According to PET-MAD-S 1.6 (machine-learned potential), Mg₄Sn₃GeAs₈ (P1, #1) (remark: without LO-TO splitting) has an ω_max(Γ) of 299 cm^-1.
At the optB88-vdW level, HgBr₂ (Cmc2₁, #36) (remark: doubtful: it relaxed to a cell whose proportions differ from the given one's by over 8%; without LO-TO splitting) shows an ω_max(Γ) of 166 cm^-1.
At the PET-MAD-S 1.6 (machine-learned potential) level, ZnIn₂SnN₄ (Pm, #6) (remark: without LO-TO splitting) shows an ω_max(Γ) of 626 cm^-1.
At the PET-OMAD-S (machine-learned potential) level, Pb₃Se₄ (C2/m, #12) (remark: without LO-TO splitting) shows an ω_max(Γ) of 147 cm^-1.
According to optB88-vdW, Na₂Zn₂BiAs (P4̄m2, #115) (remark: without LO-TO splitting) has an ω_max(Γ) of 231 cm^-1.
According to PET-OMat-S (machine-learned potential), Ti₂VAu (Ama2, #40) (remark: without LO-TO splitting) has an ω_max(Γ) of 306 cm^-1.
At the PET-MAD-S 1.6 (machine-learned potential) level, K2TiPoO6 (Fm-3m) (remark: without LO-TO splitting) shows an ω_max(Γ) of 797 cm^-1.
According to DFT (PBEsol), Tl2MgFCl3 (Immm) (remark: without LO-TO splitting) has an ω_max(Γ) of 523 cm^-1.
According to Stillinger-Weber (force field), Cd₂Hg₅S₇ (R3m, #160) (remark: without LO-TO splitting) has an ω_max(Γ) of 369 cm^-1.
At the PET-OMat-S (machine-learned potential) level, Mg₃La₃CoPd₂ (P6̄2m, #189) (remark: without LO-TO splitting) shows an ω_max(Γ) of 252 cm^-1.
At the N12 level, Na2AlH5 (P4/mmm) (remark: without LO-TO splitting) shows an ω_max(Γ) of 1926 cm^-1.
At the MACE-MPA-0 (machine-learned potential) level, W₂Ni₆SiGe₃ (I4mm, #107) (remark: without LO-TO splitting) shows an ω_max(Γ) of 265 cm^-1.